At the r2SCAN on r2SCAN+rVV10 geometries level, a surface Hf atom (bonded to 7 O; 1.6 Å below the adsorbate-free surface's top heavy atom) beside reacted HF (split into F (on Hf) and H (on O)) on hydroxylated monoclinic HfO2(-111), with 2.3 terminal OH and 2.3 bridging OH per nm² (coverage 0.76 per nm²) (remark: other products may be lower) shows an atoms-in-molecules (AIM) charge on Hf in the ground state of 2.69 e and a Bader charge on core-ionised Hf, counting the hole's positive charge of 2.84 e.

At the r2SCAN level, a substitutional Al impurity at the Zr site (Al$_\text{Zr}$) in monoclinic hafnium zirconate (Pc) (polar o-phase, (001) planes stacked Hf/Zr/Hf/Zr, q = -1) shows a Q_Hf (Bader, single atom at r = 3.3 Å from the defect centre) of 2.65 e, a Q_Hf (Bader, single atom at r = 3.4 Å from the defect centre) of 2.65 e, an average Bader charge of 2 Zr atoms 3.5 Å from the defect center of 2.66 e, a Q_Hf (Bader, single atom at r = 3.5 Å from the defect centre) of 2.65 e, a Q_O (Bader, single atom at r = 3.6 Å from the defect centre) of -1.32 e and a Q_Zr (Bader, single atom at r = 3.8 Å from the defect centre) of 2.66 e.

According to r2SCAN on r2SCAN+rVV10 geometries, a Hf atom (in Cl2Hf; bonded to 2 Cl, and to 2 O of the surface) of the adsorbed product of the step O-H* + O-HfCl3* → (O)2HfCl2* + HCl (earlier: HfCl4 binds at O-H and loses Cl as HCl) on OH-terminated amorphous SiO$_{2}$ (4.1 OH nm⁻²) (coverage 0.69 × 10¹⁴ cm⁻²) (remark: one small patch, and a learned potential made the glass; the surface is metastable, as it has a lower form; the product may have lower forms) has an atoms-in-molecules (AIM) charge on Hf in the ground state of 2.48 e, a Bader charge on core-ionised Hf, counting the hole's positive charge of 2.57 e and an increase in the adsorbate's Bader electron population with the core hole (an overestimate of the charge transfer) of 0.42.

At the r2SCAN level, a Hf atom (bonded to 5 O at 2.02 to 2.13 Å and 1 N at 2.19 Å; 2.3 Å into the amorphous HfO2 from the electrode's outer plane) in a stack of TiN(001)/a-HfO$_{2}$/TiN(001) MIM structure (remark: one small model of the interface; the stack has a lower, rebuilt form) shows a hafnium net charge from Bader partitioning of the ground-state density of 2.63 e and a number of screening electrons drawn onto the core-hole atom in states within roughly 1 eV of the Fermi energy of 0.49.

According to r2SCAN on r2SCAN+rVV10 geometries, a Hf atom (in Cl3Hf; bonded to 3 Cl, and to 3 O of the surface) of the adsorbed product of the step O-H* + HfCl4 → O-HfCl3* + HCl on (0001)-oriented 4H-SiC with a single OH attached to every outermost silicon atom (coverage 1.02 × 10¹⁴ cm⁻²) (remark: an idealized termination; the product may have lower forms) has an atoms-in-molecules (AIM) charge on Hf in the ground state of 2.52 e, a Bader charge on core-ionised Hf, counting the hole's positive charge of 2.57 e and an increase in the adsorbate's Bader electron population with the core hole (an overestimate of the charge transfer) of 0.35.

At the r2SCAN on r2SCAN+rVV10 geometries level, a Hf atom (bonded to 3 N and 5 C) of intact adsorbed HfCp(NMe2)3 on bare (111)-oriented copper surface (coverage 0.67 × 10¹⁴ cm⁻²) shows an atoms-in-molecules (AIM) charge on Hf in the ground state of 2.24 e, a Bader charge on core-ionised Hf, counting the hole's positive charge of 2.02 e and an increase in the adsorbate's Bader electron population with the core hole (an overestimate of the charge transfer) of 0.85.

According to r2SCAN on r2SCAN+rVV10 geometries, a Hf atom (in C4H14HfN3; bonded to 3 N, and to 2 N of the surface) of the adsorbed product of the step N-Hf(NMe2)3* + NH3 → N-Hf(NH2)(NMe2)2* + HNMe2 (earlier: Hf(NMe2)4 binds at N-H and loses NMe2 as HNMe2) on Si$_{3}$N$_{4}$(0001) (β phase, NH$_{2}$: 6.0 nm⁻², NH: 6.0 nm⁻²) (coverage 0.67 × 10¹⁴ cm⁻²) (remark: the product may have lower forms) has an atoms-in-molecules (AIM) charge on Hf in the ground state of 2.41 e, a Bader charge on core-ionised Hf, counting the hole's positive charge of 2.42 e and an increase in the adsorbate's Bader electron population with the core hole (an overestimate of the charge transfer) of 0.35.

According to r2SCAN on r2SCAN+rVV10 geometries, a Hf atom (in C6H18HfN3; bonded to 3 N, and to Ge of the surface) of the adsorbed product of the step Ge-H* + Hf(NMe2)4 → Ge-Hf(NMe2)3* + HNMe2 on Ge(100)-(2×1):H with H–Ge–Ge–H dimers (coverage 0.78 × 10¹⁴ cm⁻²) (remark: the product may have lower forms) has an atoms-in-molecules (AIM) charge on Hf in the ground state of 2.15 e.

At the r2SCAN level, a Hf atom (bonded to 7 O at 2.07 to 2.37 Å; 5.5 Å into the amorphous HfO2 from the electrode's outer plane) in a stack of amorphous HfO$_{2}$ sandwiched between two Pt(111) electrodes (remark: one small model of the interface; the stack has a lower, rebuilt form) shows a hafnium net charge from Bader partitioning of the ground-state density of 2.73 e and a number of screening electrons drawn onto the core-hole atom in states within roughly 1 eV of the Fermi energy of 0.06.

According to r2SCAN on r2SCAN+rVV10 geometries, a Hf atom (bonded to 4 O) of gaseous tetraisopropoxohafnium (Hf(OiPr)4) (free molecule) has an atoms-in-molecules (AIM) charge on Hf in the ground state of 2.56 e and a Bader charge on core-ionised Hf, counting the hole's positive charge of 2.69 e.

At the r2SCAN+rVV10 level, one Hf atom on free-standing graphene with a four-atom hole (one C and its three neighbours) (where it lands) shows an atoms-in-molecules (AIM) charge on Hf of 2.18 e, a Hirshfeld moment on Hf of 0.00 Bohr magnetons, a net spin magnetization of 0 Bohr magnetons and a d$_{min}$(Hf–C) of 2.26 Å.